First-principles data

formula; case; method; remark; result
amorphous Ga-Zn-O with Ga:Zn = 1:2; "O atom (bonded to 1 Ga and 3 Zn; 3.16 Å from the defect) at interstitial H (charge -1; as H on metal; nearest metals Zn at 1.6 Å, Zn at 1.8 Å, Zn at 2.8 Å, Zn at 3.2 Å and Ga at 3.3 Å)"; LAK on r2SCAN geometries; "such values missed their lab check; a learned potential made the glass; usually not the lowest form at this charge; includes a lasting rearrangement of the glass"; quadrupole coupling C_Q of ¹⁷O 1.62 MHz
low-density amorphous InGaZnO4 (4.75 g/cm³); "O atom (bonded to 2 In and 1 Ga; 2.79 Å from the defect) at an O vacancy (charge 0; the missing O was bonded to 3 In and 1 Ga; nearest metals In at 2.0 Å, Ga at 2.0 Å, In at 2.2 Å, In at 2.5 Å and Zn at 3.5 Å)"; r²SCAN; "such values missed their lab check; a learned potential made the glass; the sign means little, as η is near 1"; "quadrupole coupling C_Q of ¹⁷O 3.49 MHz; field-gradient asymmetry η 0.92"